Measurements on Ta2BaO6 (hexagonal, P6/mmm) find a density of 7.65 g/cm³ (experimental density). Measurements on Ta2BaO6 (tetragonal, P4/mbm) find a band gap of 3.8 eV. At the HSE06 level, trigonal Ta$_2$BaO$_6$ (space group P$\bar{3}$1m) shows a theoretical minimum direct energy gap of 6.12 eV, a calculated density of 7.01 g cm⁻³ and an E$_{compound}$ − E$_{competing}$ phases of -54 meV atom⁻¹.
According to r2SCAN, the (001) surface of tetragonal Ba$_2$OTe (space group P4/nmm) has a surface formation energy of 0.21 J m-2.
According to optB86b-vdW, the (0001) surface of rhombohedral Hf$_2$PSe$_2$ (space group R$\bar{3}$m) has a vacuum work function of 5.29 eV.
At the r2SCAN level, cubic Bi$_6$Rh$_7$Ca$_4$ (space group Im$\bar{3}$m) shows an E$_{surf}$ for the lowest-energy termination of the most easily formed face of 0.59 J m-2.
At the r2SCAN level, orthorhombic CaNaBN$_2$ (space group Pnma) shows an atomic volume of 14.5 A^3/atom.
According to HSE06, rock-salt CrN (space group Fm$\bar{3}$m) has a theoretical minimum direct energy gap of 1.87 eV.
At the r²SCAN+rVV10 level, monoclinic CdAg$_2$SiTe$_2$Se$_2$ (space group C2) shows a shear modulus G of 14 GPa and an E of 37 GPa.
At the r2SCAN level, cubic Zn$_6$Hf$_6$N (space group Fd$\bar{3}$m) shows an elongation of the equilibrium crystal shape of 1, an equilibrium crystal shape (ECS) flatness of 1, a weighted surface energy of the Wulff shape of 1.918 J m-2, a nanoparticle formation energy (size 5 nm) of -0.314 eV/atom and a sphericity Ψ of the equilibrium particle shape of 0.97.